Calculated properties

DFT-PBEsol predicts that N replacing O (next to 3 Sc and 1 Zn) in ScZnGaO4 (space group R3m) (1/16 substitution) has a substitution energy of 5.44 eV. PET-MAD-S 1.6 (machine-learned potential) gives Br replacing Cl (site 2 of 2) in Fr2AsCl5 (space group I4mm) (1/20 substitution) a substitution energy of 0.31 eV. hybrid DFT (HSE06) gives In3Ga3NP4As (space group P1) a mean electron effective mass of 0.10 m_e. DFT (r2SCAN) predicts that Ti replacing Cd in wurtzite cadmium(II) sulfide (x_Ti = 12.5%) has a net spin moment of the cell of 1.969 μB and a largest spin moment on one atom of 1.497 μB. r2SCAN+D3(BJ) predicts that Bi replacing Sn in SnSiC2 (space group R3m) (1/7 substitution) (remark: doubtful: it includes the strain energy of another functional's geometry) has a substitution energy of 2.14 eV. HISS predicts that the (001) surface of TiCoP (space group Pnma) (6.8 Å film) (remark: doubtful: it includes the strain energy of another functional's geometry) has a surface energy of 3.09 J/m2. MS2 predicts that Ti2PdPt (space group C2/m) (remark: doubtful: it includes the strain energy of another functional's geometry) has a formation energy of -0.77 eV/atom. DFT (r2SCAN) predicts that HfTaSi (space group I4/mmm) has a calculated band gap of 0.00 eV. hybrid DFT (HSE06) predicts that the LaZnAsN(11-20) surface (space group R3m) (5.9 Å thick) has a density of states within about 0.2 eV of the Fermi level of 0.453 states/eV per atom. DFT-PBEsol gives VCoAs (space group Pnma) a density of states within about 0.4 eV of the Fermi level of 0.913 states/eV per atom, a spin polarisation near the Fermi level of 20.52 % and a largest spin moment on one atom of 0.606 μB. DFT-PBEsol predicts that W replacing Ti in ScTi2Fe3 (space group P4/mmm) (1/8 substitution) has a density of states within about 0.4 eV of the Fermi level of 0.530 states/eV per atom. DFT (LDA) gives a neutral Cu vacancy (next to 2 Cu, 4 In and 6 Ni) in Ni5Cu3In4 (space group P2/m) (supercell of 24 atoms) a density of states within about 0.4 eV of the Fermi level of 0.536 states/eV per atom. DFT (r2SCAN) predicts that the BaGaAl(11-20) surface (space group P-6m2) (4.4 Å thick) has an electron affinity of 2.82 eV. hybrid DFT (HSE06) predicts that the (010) surface of Pd5Au4Ag2 (space group P-1) (9.6 Å film) (remark: doubtful: it includes the strain energy of another functional's geometry) has a surface energy of 1.27 J/m2. hybrid DFT (HSE06) predicts that a neutral Sn-on-Zr antisite (15-fold site) in Zr5AlSn2 (space group C2/c) (32-atom cell) has a density of states within about 0.4 eV of the Fermi level of 0.598 states/eV per atom. rev-vdW-DF2 predicts that the IrCo2Al4(0001) surface (space group R-3m) (19.4 Å thick) (remark: doubtful: it includes the strain energy of another functional's geometry) has a surface energy of 1.95 J/m2. hybrid DFT (HSE06) predicts that CaAsP2 (space group P-1) has a formation energy of -0.63 eV/atom. PET-OMat-S (machine-learned potential) predicts that Fe replacing Ti in ZrTiTe4 (space group P2/m) (1/4 substitution) (remark: doubtful: it includes the strain energy of another functional's geometry) has a substitution energy of 2.61 eV. DFT (LDA) predicts that CuSbSe (space group P2_13) has a density of states within about 0.4 eV of the Fermi level of 0.472 states/eV per atom. BEEF-vdW predicts that a neutral Pb vacancy in PbPo (space group Fm-3m) (32-atom cell) has a calculated widest gap near the Fermi level of 0.360 eV and a calculated gap between filled and empty levels of 0.000 eV. DFT (r2SCAN) gives molybdenum(IV) selenide (MoSe2) (space group Pa-3) a density of 6.746 g/cm³, a mean distance to the nearest neighbour of 2.603 Å, a lattice constant a of 6.300 Å and a mean distance from Mo to its 6 nearest neighbours of 2.603 Å. Experimentally, MoSe2 (P63/mmc) has a density of 6.9 g/cm³. DFT-PBEsol predicts that Cs2KNaAu2As2 (space group Pm) (remark: doubtful: the cell and its end members may not have kept one structure) has an energy of mixing from K3NaAu2As2 and Cs3NaAu2As2 in the Pm structure of 14.31 meV/atom. DFT-PBEsol predicts that Ta4Ga2N (space group Pbam) has a density of states within about 0.4 eV of the Fermi level of 0.395 states/eV per atom. hybrid DFT (HSE06) predicts that the Rb2LiCoCl6(11-20) surface (space group P-3m1) (10.3 Å thick) has an ionization energy of 7.43 eV.